First-principles data

Gd3NCl6 [P-1] by r²SCAN and HSE06 → highest polar longitudinal optical phonon frequency 566 cm-1
monoclinic (C6H8N4)I2 [C2/m] by r²SCAN+rVV10 → largest phonon frequency in the Brillouin zone 3356 cm-1, highest LO phonon frequency at Γ 3356 cm-1, phonon band center 1086 cm-1, ΘD from the first moment of the phonon DOS 2083 K, width of the widest forbidden frequency range between phonon bands 1580 cm-1, ZPE 201.9 meV per atom
trigonal Sr3Ga3Ge2TaO14 [P321], at 300 kelvin by r2SCAN → wavenumber below which modes carry 50% of the heat in a polycrystal with 100 nm grains 57 cm-1, wavenumber below which modes carry 90% of the heat in a polycrystal with 100 nm grains 262 cm-1
monoclinic thorium selenide ThSe3 [P21/m] by r²SCAN + SOC (remark: The undoped crystal's own electrons and holes change the coefficient by 10 μV/K or more up to 10¹⁸ per cm³ at 900 K, and the second set's often at heavier doping and lower temperature too. Those values hang on the gap, and on giving electrons and holes the same relaxation time. r2SCAN usually makes a gap too narrow. HSE06 gives these bands a gap of 2.04 eV) → undoped Seebeck coefficient at 900 K -702 uV/K